Q: What does rSCAN give for tetragonal NPtScTi2 (I4/mcm, no. 140)?
A: The computed band gap is 0.00 eV.

Task: estimate the PET-OMat-S (machine-learned potential) result for trigonal SeTe5Zn6 (P3m1, no. 156).
Answer: ΔEf -0.50 eV/atom

Task: estimate the HLE16 result for InGa4Sb3Te3 (Pmm2).
Answer: computed band gap 0.19 eV

Task: estimate the r²SCAN result for rhombohedral MgNZr2 (R3m, no. 160).
Answer: average volume per atom 18.2 Å³/atom